Simulation summary

Q: What does HISS give for Ga_Hf near the a-HfO2/a-InGaZn4O7 interface (a-HfO2 side, 2.1 Å from interface 2, site with 8 O nearest neighbors) (remark: one site in one model; a metastable level in HSE06; the same calculation in HSE06 missed its lab check)?
A: The (0/-1) charge transition level above the VBM of amorphous InGaZn4O7 is 1.68 eV.